- clean Mo(110) surface, band of the antisymmetric Mo-C stretch of C bonded to three Mo, O and W (the 2nd highest in wavenumber of 3 such; one mode per cell) at the reacting site after the step W(CO)6 → W(CO)5* + CO*, supercell cross-section 1.1 nm²: r2SCAN+rVV10 (remark: the product may have lower forms) mean internuclear distance r of the bonds taking part in the stretch 2.234 Å, longitudinal interatomic force constant (Cartesian IFC) of the bond 4.5 eV/Å², fraction of the band's vibrational character from the assigned motion 40 %
- reaction Ru(C6H6)(chd)* → Ru(chd)* + C6H6* on Ru(10-15) precovered with 5.9 CO per nm², 1.69 nm² cell, chd: 1,3-cyclohexadiene: harmonic transition-state theory on optB88-vdW//rev-vdW-DF2 (remark: the same calculation in rev-vdW-DF2 missed its lab check on clean surfaces' barriers; an adsorbate's ring lies on the surface, and has nearly left its metal; the barrier may be too high, as the path starts above the reactants' lowest state; may be too fast, as any rise to the separated fragments isn't counted) log10 k_fwd (s⁻¹) at 200 °C 7.3, log10 k_fwd (s⁻¹) at 300 °C 8.3, log10 k_fwd (s⁻¹) at 400 °C 9.0
- amorphous In-Ga-Zn oxide (In:Ga:Zn = 2:1:3), Zn atom (bonded to 3 O; 3.69 Å from the defect) at an O vacancy (charge 0; the missing O was bonded to 3 In and 1 Zn; nearest metals In at 2.2 Å, In at 2.3 Å, Zn at 2.4 Å, Zn at 3.2 Å and Zn at 3.2 Å): HSE06 on r2SCAN geometries (remark: such values missed their lab check; a learned potential made the glass; it may ionize in a larger cell; includes a lasting rearrangement of the glass) zinc-67 quadrupolar coupling C_Q -19.7 MHz
- cubic Mg3CdTe4 [P-43m, cubic], Li_Cd, chemically ordered alloy: r2SCAN+rVV10 d_min(Li–Te), q = 0 2.68 Å, displacement of Li from the lattice site in charge state 0 0.25 Å
- S at the coincidence-site interface formed by Ru(0001) and wurtzite-type AlN(000-1) with N termination, interfacial solute density of one atom per 0.76 nm², 4:3 surface cells in coincidence at 30°, AlN side strained by 0.5% and 0.5%: RPBE (remark: not checked against measurements; an idealized interface, with no sites tried inside the AlN) E_seg at the most favorable segregation site, relative to a substitutional site in bulk Ru (negative if bound) -2.21 eV
- amorphous In-Ga oxide (In:Ga = 2:1), In atom (bonded to 6 O; 3.40 Å from the defect) at interstitial H (charge +1; as a hydroxyl; nearest metals In at 2.5 Å, Ga at 2.6 Å, In at 2.6 Å, Ga at 2.8 Å and In at 2.8 Å): LAK on r2SCAN geometries (remark: such values missed their lab check, which had only other elements; a learned potential made the glass) ¹¹⁵In nuclear quadrupole coupling constant (C_Q) -196 MHz
- MFM capacitor at V = 0 (film: Pca21 Hf0.5Zr0.5O2 (001), both electrodes: TaN (111) with Ta termination), thickness 8 cation planes, ordered alloy, NaCl-type TaN strained to the film, abrupt single-domain model, cubic fluorite as the polarization reference, top interface with 1/2 additional N per outermost cation, polarization down (away from the top): RPBE on r2SCAN+rVV10 geometries (remark: not checked against measurements; an electrode reconstructed; an electrode reconstructed in the reference capacitor; includes any change in the interface's reconstruction) nitrogen addition energy measured from the stoichiometric interface, with an uncorrected N2 reference at 0 K -3.30 eV per N added
- alpha-Al2O3 [R-3c], Hf on Al's site next to Y on Al's site, charge +1, atom: Hf with 6 O at 1.99 to 2.09 Å, part of the defect: PBEsol ΔSCF on r2SCAN geometries (remark: such values missed their lab check, which had only other elements; the frozen core may make Hf's shifts 10 to 20% too large) Hf 4f core-level binding energy shift relative to substitutional Hf on the Al site in charge state +1 -0.19 eV
- In2O3 in the amorphous state, O atom (bonded to 4 In; 3.77 Å from the defect) at an O vacancy (charge +2; the missing O was bonded to 3 In; nearest metals In at 2.1 Å, In at 2.2 Å, In at 2.4 Å, In at 2.8 Å and In at 3.3 Å): LAK on r2SCAN geometries (remark: such values missed their lab check; a learned potential made the glass) ¹⁷O C_Q -1.31 MHz
- aluminum nitride (AlN), Sc_Al–C_N center, charge +3, atom: Sc with 3 N at 2.03 to 2.09 Å and 1 C at 2.38 Å, part of the defect: r2SCAN ΔSCF (remark: such values missed their lab check, which had only other elements) final-state contribution to the Sc 2p core-level shift relative to Sc on the Al site in charge state 0 -0.31 eV
- β-Ga2O3 (010) surface without adsorbates, C atom (in C2H6N; bonded to 3 H and N; C-N 1.46 Å) of reacted SiH(NMe2)3 (split into C4H12N2Si (on Ga and O), H (on Ga) and C2H6N (on Ga)), coverage 0.73 × 10¹⁴ cm⁻²: HSE06 ΔSCF on r2SCAN+rVV10 geometries (remark: not checked against measurements; the surface is metastable, as it has a lower form; other products may be lower) C 1s binding energy shift with respect to C bound to 3 H and one N in gaseous tris(dimethylamino)silane -0.65 eV
- amorphous oxide with a metal composition of In:Ga:Zn = 2:3:1, O atom (bonded to 2 In and 1 Ga; 2.83 Å from the defect) at an O vacancy with one H 3.9 Å away (charge -1; as H on metal; the missing O was bonded to 1 In, 2 Ga and 1 Zn; the metals nearest to the vacant site are Zn at 1.5 Å, Ga at 1.8 Å, Ga at 2.1 Å, Zn at 2.6 Å and In at 3.6 Å): HSE06 on r2SCAN geometries (remark: such values missed their lab check; a learned potential made the glass; metals trap two of the electrons, and in HSE06 such forms are almost never as stable as charge +1) ¹⁷O C_Q 5.87 MHz
- (Sr, Nb) co-doped monoclinic Hf0.5Zr0.5O2 (P21/c) with 6.25% Sr and 12.5% Nb on the cation sites, σ = 0, single SQS configuration, Hf13Zr13Nb4Sr2O64: HSE average low-frequency dielectric constant at constant strain 20.6, minimum principal static dielectric constant (clamped, constant strain) 16.4, second-largest principal static permittivity at constant strain 22.1, largest principal static dielectric constant at fixed strain 23.3
- Al-Sb bond breaking by H3PO4(aq) in AlSb modeled as an AlCl2(H2O)-SbH2 cluster, 3 extra explicit H2O, [etchant] = 1 M, incoming ligand coordinates to the metal first: ωB97M-V/SMD//B3LYP-D4 (remark: this method missed its lab check; the metal has fewer neighbors than in many solids, so may react far more easily than its film; the metal may hold too few waters; ωB97M-V's barriers on metals are below measured ones) contribution of the gas-phase electronic energy to Δ‡G at T = 25 °C 96.8 kJ/mol, continuum solvation component of the Gibbs free energy barrier at 25 °C -61.4 kJ/mol, ΔZPE term of the free-energy barrier ΔG‡ at 25 °C -5.4 kJ/mol, thermal enthalpy term in the activation free energy at 25 °C -2.2 kJ/mol, activation entropy term −TΔS‡ at 25 °C 5.4 kJ/mol
- 4H-silicon carbide [P6_3mc, hexagonal], Sc_Si–C_Si center, 4H polytype, charge -1, C1 symmetry, local vibrational mode: the 2nd highest of 5, mostly of atoms other than the defect's C, in a phonon gap: HSE06 at r2SCAN's lattice (remark: its lab check passed, but had no case like this) harmonic mode frequency ω (96-site supercell, Brillouin zone sampled at one point) 717 1/cm
- Ge(100)-(2×1):Br with one Br on each dimer atom, etch step (*Ge)2(*GeBr)GeBr + Cl(g) → (*Ge)2GeBrCl + *GeBr• (Cl• breaking the Ge-Ge dimer bond), 1.28 nm^2 surface supercell: HSE06-D3(BJ)//r2SCAN+rVV10 (remark: not checked against measurements; without the halogen atom's spin-orbit coupling) adsorption energy of the unreacted molecule (negative = exothermic) -0.41 eV, product energy with respect to the separated reactants -1.31 eV, lowest reaction energy found among the sites, separated reactants to product -1.39 eV